Computed values

formula	case	method	remark	energy change on moving the solute from a substitutional site in bulk Rh to the segregation site [eV]
Ru at the Rh(111)/TaN(0001) coincidence interface with N-terminated WC-type TaN	substituting on the most compressed Rh site, one solute atom per 1.00 nm², matched at 16:13 surface cells, rotated by 13.9°, TaN strained by 1.5% and 1.5%	r2SCAN	not checked against measurements; an idealized interface, with no sites tried inside the TaN	0.05
Mo solute atom in the Σ9 (221)/[1-10] symmetric tilt GB of face-centred cubic Rh	substituted for Rh where the boundary is most open, one solute atom per 0.87 nm² of grain boundary	r2SCAN	this method missed its lab check	0.08